First-principles data

Within PBEsol, LaIr (No. 166) (same cell size and shape as LaCo) is found to have an average DOS within approximately ±0.2 eV of the Fermi level of 0.566 states/eV per atom and an average band velocity magnitude at E$_{F}$ of 3.229 10⁵ m/s.
Within r²SCAN+SOC, NbIrCu$_{4}$ (No. 216) (remark: doubtful: the average over energy may be far from the value at the Fermi level itself, and can even change the other way) is found to have an average DOS within approximately ±0.2 eV of the Fermi level of 0.202 states/eV per atom.